Simulation summary

PBEsol predicts that the (11-20) surface of TaNbC2 in P-6m2 (4.5 Å film) has an average distance from each atom to its closest neighbor of 2.096 Å, a film thickness t from the outermost nuclear positions of 2.804 Å and a shortest interatomic distance d_min of 2.044 Å. r2SCAN predicts that the (10-10) surface of Na2ThF6 in P-62m (10.4 Å film) has an average distance from each atom to its closest neighbor of 2.257 Å, a film thickness t from the outermost nuclear positions of 8.761 Å and a shortest interatomic distance d_min of 2.206 Å.